Computed values

[DFT-r2SCAN] oxygen vacancy with 2 incorporated hydrogen atoms near the interface of amorphous Al2O3 on amorphous SiO2, distance from interface 1 into the amorphous SiO2: 1.7 Å (remark: one site in one model; this method missed its lab check): d(Si-H), q = +2 = 1.477 Å, ωe of the Si-H stretch, charge state +2 = 2248 cm⁻¹, Si-H stretch wavenumber with anharmonic correction, charge +2 = 2187 cm⁻¹, harmonic Si–²H stretching frequency, charge state +2 = 1618 cm⁻¹, anharmonically corrected Si-D stretch wavenumber for charge state +2 = 1586 cm⁻¹
[DFT-r2SCAN] Si vacancy plus 4 H near the interface of SiO2 on Si(001), structural model 2, at a depth of 2.7 Å in the Si from interface 1 (remark: one site in one model; this method missed its lab check): d(Si-H), q = 0 = 1.491 Å, ωe of the Si-H stretch, charge state 0 = 2181 cm⁻¹, Si-H stretch wavenumber with anharmonic correction, charge 0 = 2113 cm⁻¹, harmonic Si–²H stretching frequency, charge state 0 = 1569 cm⁻¹, anharmonically corrected Si-D stretch wavenumber for charge state 0 = 1534 cm⁻¹